We ran GGA-PBEsol on interfacial diffusion of Mn at the Cu(111)/Ti(0001) coincidence interface (commensurate 4:3 supercell, rotated 30°, with Ti strained -0.6%/-0.6%) (remark: the same calculation in r2SCAN missed its lab check; an idealized interface) and found that its ΔE_sub of Mn relative to the most stable Mn state there is 0.00 eV and its substitutional manganese–copper vacancy pair energy relative to the most stable manganese state there is 0.68 eV.

We ran RPBE on r²SCAN geometries on Fe diffusion via vacancies in WC (tungsten carbide) in No. 187 (on the W sublattice, in a pair with one W vacancy) (remark: not checked against measurements; activation energies built on it missed their lab check) and found that its migration barrier within the (001) plane is 3.43 eV, its upper bound on the 3D migration barrier is 3.90 eV and its maximum saddle-point energy of the dopant-moving jumps, with the lowest dopant–vacancy pair as zero is 2.33 eV.

When (001)-oriented polar orthorhombic ZrO2 (space group Pca2_1) between short-circuited titanium-terminated TiN(111) electrodes (8 cation planes thick, rock-salt TiN strained to fit the film, abrupt single-domain model, polarization counted from cubic fluorite, with 1 O removed for each outermost cation at its top interface) is calculated with r²SCAN+rVV10 (remark: not checked against measurements; a band edge is near the Fermi level in r2SCAN+rVV10, so carriers may spill into the film; electrons in the film probably pin an interface's barrier; such voltages were far off in lab checks, mostly with the wrong sign), the built-in potential Vbi (n-type Schottky barrier at the top electrode minus that at the bottom, at D = 0) is 0.10 V.

When Au diffusion along the coincidence interface of Ir(111) with O-terminated α-quartz SiO2(0001) (matched at 13:4 surface cells, rotated by 13.9°, SiO2 strained by -0.4% and -0.4%) is calculated with r²SCAN (remark: this method missed its lab check; an idealized interface), the ΔE_sub of Au relative to the most stable Au state there is 0.00 eV, the substitutional gold–iridium vacancy pair energy relative to the most stable gold state there is 0.07 eV and the ΔE of the Au interstitial or interstitialcy vs. the most stable Au configuration there is 1.03 eV.

When a defect pair of an As-on-Ga antisite and a missing Ga atom in cubic GaAs (total spin moment of 1 μB in the 0 charge state and 0 μB in the -1 charge state) is calculated with r²SCAN (remark: depends on the cell's size; from an extrapolated curve; such barriers missed their lab check, and real ones can be far lower), the Eb,n (classical, CC diagram, q = 0 before capture) is 0.76 eV and the ΔEb for hole capture, q = -1 (classical, from potential energy curves along the configuration coordinate) is 0.07 eV.

We ran r²SCAN-D4/SMD//B3LYP-D4 on the aqueous cleavage of the W-O bond of WO2(OH)-OWO2OH (a cluster model of WO3) by HO2⁻ (keeping its O-O bond) (3 further explicit waters, etchant at 1 mol/L, a path on which the metal first binds the new group) (remark: this method missed its lab check; the change with temperature is unreliable; the metal has fewer neighbors than in many solids, so may react far more easily than its film; the metal may hold too few waters; ωB97M-V's barriers on metals are below measured ones; forms with a further bridge, which can be much lower, were left out) and found that its per-bond log10 TST rate (rate in s⁻¹) for 1 M etchant at T = 80 °C is 7.0.

We ran r²SCAN on r²SCAN+rVV10 geometries on intact adsorbed ZrCp(NMe2)3 on clean (111) surface of aluminum (0.91 nm⁻² coverage) (remark: partly dissociated, with a bond stretched by over 18%) and found that its work function with the adsorbate present is 2.87 eV.

We ran ωB97M-V/SMD//B3LYP-D4 on wet-chemical Si-H bond oxidation by aqueous H2O2 in a Si(SiH3)3-H cluster representing silicon ([etchant] = 1 mol/L, no additional explicit waters, single-step oxidation) (remark: this method missed its lab check) and found that its reactant complex (RC) electronic energy relative to infinitely separated reactants is -13.9 kJ/mol and its relative electronic energy of the product complex (separated reactants set to zero) is -428.5 kJ/mol.

We ran HSE06 ΔSCF on r²SCAN geometries on an O atom (of a hydroxyl; neighbours Ga at 1.98 Å (which has 5 O), In at 2.16 Å (6 O), In at 2.51 Å (7 O); H at 1.002 Å; 1.0 Å from the defect) at interstitial H (charge +1; as a hydroxyl; nearest metals Ga at 2.3 Å, Ga at 2.4 Å, In at 2.5 Å, Ga at 3.0 Å and In at 3.0 Å) in amorphous In-Ga-O with In:Ga = 1:2 (remark: a learned potential made the glass; without the cell's charged background, about 0.2 eV higher per unit of positive charge) and found that its XPS chemical shift ΔEb of the O 1s level relative to its mean in the defect-free film is 0.87 eV.

We ran r²SCAN+rVV10 on the reaction O-H* + AlCl3 → O-AlCl2* + HCl (first ligand exchange) on hydroxylated m-ZrO2(-111) slab carrying 2.3 terminal OH, 2.3 bridging OH and 2.3 H2O per square nanometre (periodic cell with a 1.33 nm² cross section) (remark: other bonds change too) and found that its final length of the Al-O bond formed in the reaction is 1.81 Å.

We ran r²SCAN + Landauer transport on Cl at the Σ5 (001) twist grain boundary in fcc Ir (substituting for Ir, 1.35 solute atoms per nm²) (remark: this method missed its lab check on pure metals' clean boundaries; may not be converged) and found that its added area-specific resistance vs. the undoped boundary is 0.063 fΩ m², its AR is 0.667 fΩ m², its mean probability of electron backscattering at the interface is 57.5 % and its Landauer conductance per unit area is 0.8620 ×10¹⁵ S/m².

We ran PBE0-D3(BJ)//ωB97X-D3(BJ) on the Cr(CO)5⁺ + H2O + 2e⁻ channel in electron ionization of gas-phase Cr(CO)5(OH2) (remark: not checked against measurements; a ground state's spin is unsure) and found that its minimum energy thermochemically required for the reaction at 0 K is 8.71 eV.

When the ligand transfer F* + BCl3 → Cl* + BFCl2, which hands Cl to a top Sc atom (originally bonded to 5 F; already with 2 Cl in place of as many F) on fivefold site on the (100) surface of ScF3 (lateral cell area of 1.62 nm²) is calculated with r²SCAN+rVV10 (remark: this method missed its lab check on barriers; a higher saddle may lie on the way; other bonds change too; the saddle covers only a later part of the step; the saddle covers only part of the step), the ETS − E_products(ads) is 0.95 eV.

When the aqueous cleavage of the Hf-O bond of Hf(OSiH3)2(OH)-OSiH3 (a cluster model of a silicate of Hf) by H2O2 (keeping its O-O bond) (3 further explicit waters, etchant at 1 mol/L, a path on which the metal first binds the new group) is calculated with PBE0-D3(BJ)/SMD//B3LYP-D4 (remark: this method missed its lab check; includes the metal's uptake of water; the metal may hold too few waters; forms with a further bridge, which can be much lower, were left out), the Gibbs free energy of the product complex relative to the separated reactants at 25 °C is -12.6 kJ/mol.

We ran r²SCAN with HSE06 band edges on a Be atom occupying an Al lattice site in Ga7AlAs8 (gallium aluminum arsenide) in No. 216 (ordered alloy) (remark: this method missed its lab check) and found that its highest stable charge q is 0.00 e and its lowest value of q among the stable charge states is -1 e.

When a T-phase (P42/nmc) HfO2 (101) film with 5 layers of metal ions and vacuum on both sides (top and bottom surfaces each with 1 additional O bonded as peroxide per 45 Å² in-plane cell, indices in the 3.6 × 3.6 × 5.2 Å basis) is calculated with LDA on r²SCAN+rVV10 geometries (remark: not checked against measurements; the bare film is only metastable), the energy change on O2 uptake by the bare film to form peroxide, per oxygen atom added (negative if favored) is -0.545 eV.

We ran PBEsol on r²SCAN geometries on Mg diffusion via vacancies in RhSi (rhodium silicide) in No. 62 (Si-substitutional, in a pair with V_Si, axes chosen so that c > a > b) (remark: the same calculation in r2SCAN missed its lab check) and found that its extrinsic diffusion activation energy (fixed vacancy concentration) is 0.80 eV.

When an O atom (bonded to 1 In and 2 Ga; 3.34 Å from the defect) at an O vacancy holding two H (charge +2; as one H on metal and a hydroxyl; the missing O was bonded to 3 Ga; nearest metals Ga at 1.9 Å, Ga at 2.2 Å, Ga at 2.3 Å, In at 3.5 Å and Ga at 3.7 Å) in amorphous In-Ga-O with In:Ga = 1:5 is calculated with LAK on r²SCAN geometries (remark: such values missed their lab check; a learned potential made the glass), the ¹⁷O QCC (C_Q) is 3.50 MHz.

We ran B3LYP-D4/C-PCM on the intermediate that forms when the F⁻ ion cleaves the Ge–Si bond of an aqueous Ge(OH)F2-SiH3 cluster representing SiGe (3 further explicit waters, etchant at 1 mol/L, associative path; at this point: adduct) and found that its length of the Ge–Si bond to the leaving group is 2.390 Å.

When an O atom (bonded to 1 In and 3 Zn at 1.99 to 2.24 Å) in amorphous In-Zn oxide (In:Zn = 1:2) (defect-free, quenched sample 6) is calculated with r²SCAN (remark: such values missed their lab check; a learned potential made the glass), the ¹⁷O QCC (C_Q) is 2.28 MHz and the electric field gradient asymmetry parameter is 0.27.

When a Zn atom (bonded to 4 O; 3.28 Å from the defect) at an O vacancy holding one H (charge +1; as H on metal; the missing O was bonded to 2 Ga and 1 Zn; nearest metals Ga at 1.7 Å, Ga at 1.7 Å, Zn at 2.6 Å, Ga at 3.5 Å and Zn at 3.5 Å) in amorphous phase of In-Ga-Zn-O with 2:3:1 cation stoichiometry is calculated with LAK on r²SCAN geometries (remark: such values missed their lab check; a learned potential made the glass; includes a lasting rearrangement of the glass), the ⁶⁷Zn quadrupole coupling C_Q (eQV_zz/h) is 14.7 MHz.

We ran LAK + Landauer transport on Sn at the Σ11(332)[1-10] STGB in bcc Mo (substitutional at Mo site, 1.07 solute atoms/nm²) (remark: the same calculation in r2SCAN missed its lab check on pure metals' clean boundaries; may not be converged) and found that its added area-specific resistance vs. the undoped boundary is 0.006 fΩ m², its AR is 0.963 fΩ m², its mean probability of electron backscattering at the interface is 52.7 % and its Landauer conductance per unit area is 0.5472 ×10¹⁵ S/m².

When oxygen at an interstitial site near the junction of orthorhombic-phase Hf0.5Zr0.5O2(100) and amorphous SiO2 (in a-SiO2, 1.2 Å from interface 1, nearest neighbours 1 O + 1 Si (q = +2) and 1 Hf + 1 Si (q = -2)) is calculated with r²SCAN (remark: one site in one model; not converged with the cell's size; the same calculation in HSE06 missed its lab check), the trap level Et(0/-2) referenced to EV of orthorhombic Hf0.5Zr0.5O2 is 1.51 eV.

We ran ωB97M-V//ωB97X-D3(BJ) on gaseous Ir(CH3C(O)CHC(CH2)O)(acac)2 (acac: acetylacetonate) and found that its spin multiplicity of the ground state is 2.